1. monoclinic HfO2 (space group P21/c), Mg on Hf's site next to a vacancy of O, on the O site with 3 Hf neighbours at a mean 2.08 Å, net spin 1 μB at charge -1 and 0 μB at charge -2, in a metastable form at charge -2: DD-r2SCAN (remark: such values missed their lab check) vertical photoionization energy (electron release from charge -2) 2.02 eV